DFT results

Si2Cl6 adsorbed on Si-terminated tetragonal MoSi2(112) precovered with 9.7 O per nm², 1.24 nm² cell by rev-vdW-DF2 (remark: the surface itself rearranges; the layer rearranges into a lower form than its reference; the search may have missed a lower arrangement of the layer; may include a further rebuilding of the surface) => maximum Cl-Si bond length within the adsorbate 2.06 angstrom, d_Si–Si of the adsorbed species 2.37 angstrom